Calculated properties

crystal & space group & case & functional & remark & energy relative to the P-6m2 order with 33% unlike pairs [meV/atom] \\
\hline
trigonal ordered InSe0.5S0.5 & P3m1, no. 156 & P3m1 order with 33% unlike pairs & PBE+D3(BJ) & - & 0.005 \\
trigonal ordered GaSe0.5S0.5 & P3m1, no. 156 & P3m1 order with 0% unlike pairs & PET-OMat-S+D3(BJ) (machine-learned potential) & - & -0.025 \\
TaNbC2 & P3m1 & - & r2SCAN & doubtful: it includes the strain energy of another functional's geometry & -0.758 \\